Formula	Space group	Case	Functional	Result
monoclinic Ca2TiWO6	P2_1/c, monoclinic	(1 0 -1) facet	r2SCAN+U+rVV10	surface energy 1.51 J/m²
tetragonal CaGaAlSe4	P4/nbm, tetragonal	-	r²SCAN	volume 25.3 Å³ per atom